Mo substituting for W in VWN2 in Pmm2 (1 in 8) was studied in DFT-PBEsol, where its substitution energy E_sub equals -0.35 eV.

Within SevenNet-l3i5+D3(BJ) (machine-learned potential), a C atom occupying a N lattice site (C(N)) (site 5 of 6) in LaBN2 in No. 2 (on 1 of 12 sublattice sites) is found to have a substitution energy E_sub of 4.16 eV.

An In atom occupying a Ga lattice site (In(Ga)) (site 1 of 3) in Ga6P3Sb2As in No. 1 (on 1 of 18 sublattice sites) was studied in DFT-PBE, where its substitution energy E_sub equals 0.40 eV.

A C atom occupying a N lattice site (C(N)) in calcium pernitride in No. 139 (on 1 of 16 sublattice sites) was studied in DFT-PBE, where its substitution energy E_sub equals 0.00 eV.

A Cd atom occupying an In lattice site (Cd(In)) (site 1 of 2) in indium gallium aluminum arsenide In2Ga2AlAs5 in No. 8 (on 1 of 6 sublattice sites) was studied in DFT (LDA) (remark: doubtful: it includes the strain energy of another functional's geometry), where its substitution energy E_sub equals 0.68 eV.

Within SCAN, a Sn atom occupying a Cr lattice site (Sn(Cr)) (site 1 of 2) in GeCr2SiTe6 in No. 146 (on 1 of 6 sublattice sites) (remark: doubtful: it includes the strain energy of another functional's geometry) is found to have a substitution energy E_sub of 0.95 eV.

Br substituting for Se (next to 3 W) in WMo3S6Se2 in P3m1 (1 in 6) was studied in MACE-MPA-0+D3(BJ) (machine-learned potential), where its substitution energy E_sub equals 0.60 eV.

A Mn atom occupying a Co lattice site (Mn(Co)) in fluorite-type cobalt disilicide (on 1 of 8 sublattice sites) was studied in MACE-MPA-0 (machine-learned potential), where its substitution energy E_sub equals 0.93 eV.

Within DFT-PBEsol, a S atom occupying an As lattice site (S(As)) (site 3 of 4) in gallium aluminum arsenide Ga5AlAs6 in No. 146 (on 1 of 12 sublattice sites) (remark: doubtful: it includes the strain energy of another functional's geometry) is found to have a substitution energy E_sub of 0.24 eV.

A Cl atom occupying a Se lattice site (Cl(Se)) (site 2 of 7) in TiPt3SSe7 in No. 6 (on 1 of 14 sublattice sites) was studied in SevenNet-l3i5 (machine-learned potential) (remark: doubtful: it includes the strain energy of another functional's geometry), where its substitution energy E_sub equals 0.26 eV.

Within DFT-r2SCAN, Cr substituting for W in WSiC2 in P63mc (1 in 8) (remark: doubtful) is found to have a substitution energy E_sub of -0.41 eV.

Within DFT-PBEsol, an Al atom occupying a Si lattice site (Al(Si)) (site 4 of 6) in Ge2Si3 in No. 8 (on 1 of 18 sublattice sites) is found to have a substitution energy E_sub of 0.65 eV.

A Cu atom occupying a Ni lattice site (Cu(Ni)) in cobalt nickel boride CoNiB2 in No. 12 (on 1 of 6 sublattice sites) was studied in PET-OMat-S (machine-learned potential), where its substitution energy E_sub equals 1.24 eV.

Within DFT (LDA), a Nb atom occupying a Mo lattice site (Nb(Mo)) in WMoS2Se2 in No. 187 (on 1 of 4 sublattice sites) (remark: doubtful: it includes the strain energy of another functional's geometry) is found to have a substitution energy E_sub of -0.78 eV.

Within MACE-MPA-0 (machine-learned potential), an As atom occupying a S lattice site (As(S)) in BaSeS in No. 9 (on 1 of 8 sublattice sites) is found to have a substitution energy E_sub of 0.79 eV.

Within AM05, a Sb atom occupying a Ge lattice site (Sb(Ge)) in Sn2GeSiO8 in No. 3 (on 1 of 4 sublattice sites) (remark: doubtful: it includes the strain energy of another functional's geometry) is found to have a substitution energy E_sub of 1.99 eV.

Within PET-OMat-S (machine-learned potential), Li substituting for Ba in cubic BaSnO3 in Pm-3m (1 in 8) is found to have a substitution energy E_sub of 4.51 eV.

A Se atom occupying a Cl lattice site (Se(Cl)) in ZrPCl in No. 156 (+2.4% biaxial strain in the (0001) plane, 1/9 doping) was studied in DFT (LDA) (remark: doubtful: it includes the strain energy of another functional's geometry), where its substitution energy E_sub equals 1.69 eV.

Within DFT-PBEsol, a Mg atom occupying a Cd lattice site (Mg(Cd)) in intermetallic AuCdSn2 in No. 164 (on 1 of 9 sublattice sites) is found to have a substitution energy E_sub of -0.57 eV.

Within PET-OMat-S (machine-learned potential), an In atom occupying a Si lattice site (In(Si)) in zincblende SiGe (on 1 of 27 sublattice sites) is found to have a substitution energy E_sub of 0.86 eV.

A C atom occupying a N lattice site (C(N)) (next to 4 Hf and 2 Zr) in hafnium zirconium nitride HfZrN2 in No. 2 (on 1 of 16 sublattice sites) was studied in DFT-PBE, where its substitution energy E_sub equals 1.10 eV.

A Cd atom occupying an Al lattice site (Cd(Al)) in silver aluminum disulfide in No. 156 (on 1 of 9 sublattice sites) was studied in DFT-PBEsol, where its substitution energy E_sub equals 2.55 eV.

A Zn atom occupying a Si lattice site (Zn(Si)) (site 1 of 4) in titanium iridium silicide Ti3IrSi4 in No. 6 (on 1 of 16 sublattice sites) was studied in DFT-r2SCAN (remark: doubtful: it includes the strain energy of another functional's geometry), where its substitution energy E_sub equals 0.58 eV.

Within r²SCAN+D3(BJ), an In atom occupying a Sn lattice site (In(Sn)) in α-tin(II) oxide (on 1 of 16 sublattice sites) is found to have a substitution energy E_sub of 0.10 eV.